{"compound": "GaAuSe2", "space_group": "#12", "system": "lattice parameters set to AuAlSe2 values", "method": "vdW-DF2", "density of states within about 0.2 eV of the Fermi level [states/eV per atom]": 0.137}
{"compound": "PtSrSb", "space_group": "#194", "method": "rVV10", "density of states within about 0.2 eV of the Fermi level [states/eV per atom]": 0.830}